compound  space group  case  method  nearest-neighbor distance of Pd in the bulk [Å]  Löwdin charge of Pd in the bulk [e]
cubic Mo  Im-3m, No. 229  palladium replacing molybdenum at the 71-degree mixed (1/2)⟨111⟩ dislocation, 1/2⟨111⟩(110) slip system, dislocation line along ⟨111⟩, one defect every 8.1 Å along the dislocation  DFT-PBEsol  2.75  0.27